- 4H-SiC, B–C complex (B_Si–C_Si), polytype 4H, defect charge 0, local symmetry C1: PBEsol at r²SCAN's lattice (remark: further local modes may be missing) smallest bond length r(C–C) in the defect center 1.572 Å, mean B–C distance (defect B to 3 C neighbours) 1.647 Å